Simulation summary

formula	method	remark	result
interface between Hf3Si and amorphous ZrO2	r2SCAN	a learned potential made the glass; this method failed a lab check: effective work function on HfO₂	WF_eff 3.70 eV
Co impurity in Cu at T = 850 K	r2SCAN	-	grain-boundary segregation free energy ΔG_seg -0.093 eV; minimum segregation energy -0.074 eV; volume change per solute atom 0.419 Å^3
rhombohedral MoS2(0001) on MgB9N(0001)	r2SCAN+rVV10	-	work of interfacial separation 0.756 J/m2; shortest interfacial contact distance 1.98 Å; dipole-induced potential shift at the interface 0.253 eV
FeBO3(0001) on Sr2Si(010)	r2SCAN+rVV10	-	work of interfacial separation 2.33 J/m2; shortest interfacial contact distance 1.73 Å; dipole-induced potential shift at the interface 3.53 eV
In0.1875Al0.125Ga0.6875As0.8125P0.1875/GaAsP (P fraction 0.1875) interface on GaAs(001)	HSE06+SOC	-	CBO (GaAs0.8125P0.1875 relative to In0.1875Al0.125Ga0.6875As0.8125P0.1875) 0.0700 eV; VBO (In0.1875Al0.125Ga0.6875As0.8125P0.1875 relative to GaAs0.8125P0.1875) -0.0338 eV; calculated band gap E_g of In0.1875Al0.125Ga0.6875As0.8125P0.1875 1.42 eV; calculated band gap E_g of GaAs0.8125P0.1875 1.46 eV
Al(111) on ScAlN2(110) [wurtzite (10-10)], lattice match 3	r2SCAN+rVV10	this method failed a lab check: work of separation	work of interfacial separation 1.84 J/m2
CaF2(111) on SnO(001), lattice match 2	r2SCAN+rVV10	-	work of interfacial separation 0.195 J/m2; shortest interfacial contact distance 3.30 Å; dipole-induced potential shift at the interface -0.0805 eV
TaC(100) on CuAlS2(101)	r2SCAN+rVV10	-	shortest interfacial contact distance 1.94 Å; dipole-induced potential shift at the interface -0.527 eV
hexagonal BN(0001) on AlF3(0001), lattice match 2	r2SCAN+rVV10	-	work of interfacial separation 0.238 J/m2; shortest interfacial contact distance 2.78 Å; dipole-induced potential shift at the interface -0.0292 eV
GaP(100) on K2HgO2(001)	r2SCAN+rVV10	-	work of interfacial separation 0.749 J/m2; shortest interfacial contact distance 1.98 Å; dipole-induced potential shift at the interface 4.00 eV
LaPd3(100)/MnTe(10-10) contact	r2SCAN+rVV10 with HSE06 band edges	this method failed a lab check: a barrier's change between two metals on one substrate	n-type Schottky barrier height 0.909 eV; p-type Schottky barrier height 0.156 eV
Na(111)/CaNb2O4(010) contact	r2SCAN+rVV10 with HSE06 band edges	this method failed a lab check: a barrier's change between two metals on one substrate	n-type Schottky barrier height 1.96 eV; p-type Schottky barrier height 0.134 eV
Ni(100)/Zr3GeO8(001) contact	r2SCAN+rVV10 with HSE06 band edges	this method failed a lab check: a barrier's change between two metals on one substrate	n-type Schottky barrier height 1.27 eV; p-type Schottky barrier height 4.45 eV
Pd3Hf on amorphous Al2O3	r2SCAN	a learned potential made the glass; this method failed a lab check: effective work function on HfO₂	WF_eff 4.39 eV
Fm-3m Au(111) on I4/mmm BaO2(001)	r2SCAN+rVV10	this method failed a lab check: work of separation	work of interfacial separation 0.657 J/m2
cubic La(100) on Ba2PdF6(100)	r2SCAN+rVV10	-	shortest interfacial contact distance 2.27 Å; dipole-induced potential shift at the interface -1.64 eV